First-principles data

Cs₄AgAuBi₂ [C2/m, No. 12]; HSE06 hybrid DFT (remark: doubtful: it includes the strain energy of another functional's geometry); formation energy referenced to the Cmcm phases of Cs₂AuBi and Cs₂AgBi 1.873 meV atom⁻¹
Cs₈Ag₃AuBi₄ [C2/m, No. 12]; PBEsol+D3; formation energy referenced to the Cmcm phases of Cs₂AuBi and Cs₂AgBi 0.540 meV atom⁻¹